Within DD-r2SCAN, an Ir interstitial in monoclinic hafnium oxide (P2₁/c) (net spin 2 μB at charge +5 and 1 μB at charge +4) (remark: an unsure charge correction; such values missed their lab check) is found to have a structural relaxation energy of the q = +5 state from the atomic positions of the q = +4 state of 0.90 eV, a S_HR in charge state +5, from the geometry of charge state +4 of 23, an accepting-mode phonon energy ħΩ for charge state +5, along the +5/+4 configuration coordinate of 31 meV, a structural relaxation energy of the q = +4 state from the atomic positions of the q = +5 state of 0.97 eV, a S_HR in charge state +4, from the geometry of charge state +5 of 25 and an accepting-mode phonon energy ħΩ for charge state +4, along the +5/+4 configuration coordinate of 32 meV.
Within HSE06, interstitial Ir in α-quartz SiO2 (P3221) (net spin 1 μB at charge +2 and 2 μB at charge +1, in a metastable form at charge +1) (remark: a lower electronic state was found; such values missed their lab check) is found to have a structural relaxation energy of the q = +2 state from the atomic positions of the q = +1 state of 1.55 eV, a S_HR in charge state +2, from the geometry of charge state +1 of 56, an accepting-mode phonon energy ħΩ for charge state +2, along the +2/+1 configuration coordinate of 23 meV, a structural relaxation energy of the q = +1 state from the atomic positions of the q = +2 state of 1.98 eV, a S_HR in charge state +1, from the geometry of charge state +2 of 100 and an accepting-mode phonon energy ħΩ for charge state +1, along the +2/+1 configuration coordinate of 16 meV.
S on a lattice site adjacent to a Cl interstitial in silicon-I (net spin 0 μB at charge +1 and 1 μB at charge 0) was studied in HISS (remark: it has rearranged away from the named sites; from an extrapolated curve; such values missed their lab check), where its structural relaxation energy of the q = 0 state from the atomic positions of the q = +1 state equals 0.34 eV.
Within HISS, P on Si's site in β-Si3N4 (P63/m) (net spin 0 μB at charge +1 and 1 μB at charge 0) (remark: one charge is never the lowest (negative U); such values missed their lab check) is found to have a structural relaxation energy of the q = +1 state from the atomic positions of the q = 0 state of 2.11 eV, a S_HR in charge state +1, from the geometry of charge state 0 of 31, an accepting-mode phonon energy ħΩ for charge state +1, along the +1/0 configuration coordinate of 65 meV, an accepting-mode phonon energy ħΩ for charge state 0, along the +1/0 configuration coordinate of 59 meV and an emission FWHM at 0 K for hole capture in charge state 0 of 0.92 eV.